GeAsSe (space group Pnna, orthorhombic) by PBE+D3(BJ) -> calculated band gap 1.26 eV